crystal  case  theory  remark  core-level Mo 3d5/2 binding energy (from the Fermi level, calibrated to one measured line) [eV]  core-level Mo 3d5/2 binding-energy shift (relative to the substrate's own line) [eV]
uncovered (110) face of molybdenum  surface Mo atom (bonded to 10 Mo, and to Cl of the adsorbate; level with the adsorbate-free surface's top heavy atom; one of 7 alike) beside reacted SiCl4 (split into ClSi (on Mo) and 3 × Cl (on Mo)), surface coverage 0.89 nm⁻²  RPBE ΔSCF on r2SCAN+rVV10 geometries  its lab check passed, but had no case like this; other products may be lower  227.69  -0.20